Calculations on Sr2IrO4 (space group I4/mmm) with LAK yield a N(E) within ~0.2 eV of EF of 0.513 states/eV per atom.
Calculations on Au2Co2TeO6 (space group C2/m, No. 12) with HSE yield a calculated band gap Eg of 1.2 eV.